Calculated properties

Compound	Space group	System	Functional	Remark	ω_max(Γ) [cm-1]
NiPd2In3	P-3m1	on the lattice of Pd2PtIn3	DFT-PBEsol	without LO-TO splitting	148
ordered Cd0.25Zn0.75S0.75Se0.25	R3m	-	Stillinger-Weber (force field)	without LO-TO splitting	449
HfPtGa	P-6m2	-	DFT-PBEsol	without LO-TO splitting	234
Hg1 La1 Si1	P6_3/mmc	-	PET-OMat-S (machine-learned potential)	without LO-TO splitting	287